When a surface Ti atom (bonded to 6 N; 1.1 Å below the surface's top heavy atom; one of 12 alike) of (111)-oriented TiN with one NH on every N site of the next growth layer is calculated with RPBE ΔSCF on r2SCAN+rVV10 geometries (remark: its lab check passed, but had no case like this; an idealized termination), the core-level Ti 2p3/2 binding-energy shift (relative to the substrate's own line) is 0.12 eV.